DFT results

Os1 Sb1 Se1 (#14) | r2SCAN+SOC (remark: The undoped crystal's own electrons and holes change the coefficient by 10 μV/K or more up to 10¹⁸ per cm³ at 900 K, and the second set's often at heavier doping and lower temperature too. Those values hang on the gap, and on giving electrons and holes the same relaxation time. r2SCAN usually makes a gap too narrow. HSE06 gives these bands a gap of 1.63 eV) | undoped Seebeck coefficient (best conducting, 600 K): 285 μV/K | undoped Seebeck coefficient (best conducting, 900 K): 134 μV/K | undoped Seebeck coefficient (second, 600 K): 100 μV/K | undoped Seebeck coefficient (second, 900 K): 3 μV/K | undoped Seebeck coefficient (third, 600 K): -14 μV/K | undoped Seebeck coefficient (third, 900 K): 43 μV/K
Cu2 In2 S3 Se1 (#5) | r2SCAN+SOC (remark: The undoped crystal's own electrons and holes change the coefficient by 10 μV/K or more up to 10¹⁹ per cm³ at 600 K and up to 10²⁰ at 900 K, and the second set's often at heavier doping and lower temperature too. Those values, of which some even have their sign reversed, hang on the gap, and on giving electrons and holes the same relaxation time. r2SCAN usually makes a gap too narrow. HSE06 gives these bands a gap of 1.09 eV) | undoped Seebeck coefficient (300 K): -375 μV/K | undoped Seebeck coefficient (600 K): -176 μV/K | undoped Seebeck coefficient (900 K): -119 μV/K